Calculated properties

According to hybrid DFT (HSE06), the (101) facet of tetragonal In2FeS4 (space group I-42m, No. 121) (9.9 Å thick) has an IP of 6.23 eV. At the r2SCAN+D3(BJ) level, a free-standing 2D crystal of monoclinic PtSnSSe3 (space group Cm, No. 8) (2-layer) (remark: doubtful) shows an IP of 5.96 eV. At the DFT-PBEsol level, the (11-20) facet of hexagonal CdBaOS (space group P6_3mc, No. 186) (10.4 Å thick) shows an IP of 4.62 eV. According to rVV10, a sheet of LuH2Br (space group R-3m) (2 layers) has an IP of 5.02 eV. According to DFT (r2SCAN), the (001) facet of monoclinic TiBaO3 (space group P2_1/m, No. 11) (12.6 Å thick) has an IP of 5.36 eV. According to rVV10, a free-standing 2D crystal of monoclinic GaInSe3 (space group P2_1/m, No. 11) (1L nanosheet) (remark: doubtful) has an IP of 5.82 eV. At the hybrid DFT (HSE06) level, the (010) facet of orthorhombic CdSr2O3 (space group Immm, No. 71) (10.1 Å thick) shows an IP of 4.61 eV. According to DFT (r2SCAN), the (111) surface of vacancy-ordered double perovskite Cs2TeCl6 (space group Fm-3m) (18.1 Å film) has an IP of 6.20 eV. According to vdW-DF-C09, a free-standing 2D crystal of trigonal GaTeSiAs (space group P3m1, No. 156) (1L nanosheet) (remark: doubtful) has an IP of 5.33 eV. At the WC level, the (11-20) surface of Mg2Cd3S3Te2 (space group R3m) (8.5 Å film) shows an IP of 5.41 eV. According to hybrid DFT (HSE06), the (100) facet of tetragonal AuNa3O2 (space group P4_2/mnm, No. 136) (14.5 Å thick) has an IP of 4.36 eV. At the rMGGAC level, a sheet of HgHI (space group P1) (2 layers) shows an IP of 6.38 eV. According to DFT (LDA), the neutral point defect Te_Se (site 2 of 4) in a sheet of PtHf2Se4Te2 (supercell of 27 atoms) has an IP of 4.92 eV. According to rVV10, a sheet of TeAsCl (space group P63mc) (1 layer) (remark: doubtful) has an IP of 7.29 eV. According to DFT (r2SCAN), the (010) facet of orthorhombic CdSiN2 (space group Pna2_1, No. 33) (16.7 Å thick) has an IP of 5.74 eV. According to hybrid DFT (HSE06), the point defect Pb_Bi in a sheet of Bi2Sb2S3Te3 (1 out of 4) (remark: doubtful) has an IP of 5.47 eV. According to r2SCAN+D4+SOC, the (11-20) facet of hexagonal AuAgK2Te2 (space group P-6m2, No. 187) (4.7 Å thick) has an IP of 4.10 eV. At the HLE16 level, the (10-10) facet of trigonal Al5ScN6 (space group P31m, No. 157) (9.6 Å thick) shows an IP of 6.93 eV. At the AM05 level, the (001) facet of monoclinic GeO2 (space group C2/m, No. 12) (15.1 Å thick) shows an IP of 8.09 eV. According to HISS, the (101) facet of tetragonal OsK2O2Cl4 (space group I4/mmm, No. 139) (10.8 Å thick) has an IP of 7.91 eV. At the HISS level, the (010) facet of orthorhombic FeTlBr3 (space group Pnma, No. 62) (7.6 Å thick) shows an IP of 7.06 eV. At the MS-B86bl level, the (010) facet of monoclinic Cd3Mg2S2Se3 (space group Cm, No. 8) (4.2 Å thick) shows an IP of 6.09 eV. At the DFT (r2SCAN) level, a sheet of SnGeTe2 (space group Pmc21) (3 layers) (remark: doubtful) shows an IP of 3.77 eV. At the optB88-vdW level, a free-standing 2D crystal of monoclinic MoWSe2Te2 (space group Cm, No. 8) (2-layer) shows an IP of 4.97 eV. According to DFT (r2SCAN), a free-standing 2D crystal of monoclinic TiZrS4 (space group P2/m, No. 10) (2-layer) has an IP of 6.39 eV. At the HISS level, the (100) facet of tetragonal MnNaRb2F6 (space group I4/mmm, No. 139) (8.8 Å thick) shows an IP of 8.19 eV. According to hybrid DFT (HSE06), the (010) surface of Tl2Cu2ZrS4 (space group C2/m) (5.6 Å film) has an IP of 5.19 eV. According to DFT-PBEsol, the (100) facet of tetragonal SnBe2SiP4 (space group I-4, No. 82) (5.2 Å thick) has an IP of 4.86 eV. At the TASK level, the (010) surface of BeZnS2 (space group Pmn21) (14.5 Å film) shows an IP of 6.25 eV. At the DFT (r2SCAN) level, the (100) facet of tetragonal In2CuPSe2 (space group I-4m2, No. 119) (8.2 Å thick) shows an IP of 4.68 eV. According to r2SCAN+rVV10+SOC, a free-standing 2D crystal of monoclinic ZrHf4S4Se6 (space group Cm, No. 8) (1L nanosheet) has an IP of 6.01 eV. At the DFT (r2SCAN) level, the (010) surface of LiSnBr3 (space group P21/m) (8.6 Å film) shows an IP of 6.44 eV.